Simulation summary

Compound; Space group; Theory; States at the Fermi level per eV per atom of its element (Ti 3d); States at the Fermi level per eV per atom of its element (V 3d); States at the Fermi level per eV per atom of its element (Zn 3d)
Ti3V2Zn; #123; r²SCAN; 0.46; 0.24; 0.006